Simulation summary

- Mn2CoAgSb2 (R3m): vdW-DF-C09 N(E) within ~0.2 eV of EF 0.342 states/eV per atom, spin polarization around the Fermi energy 74.20 %, largest single-site spin moment (m_max) 4.044 μ_B
- Mn2CaPAs (P3m1), at 4 GPa: DFT-PBEsol N(E) within ~0.2 eV of EF 0.685 states/eV per atom, spin polarization around the Fermi energy 22.43 %, largest single-site spin moment (m_max) 2.758 μ_B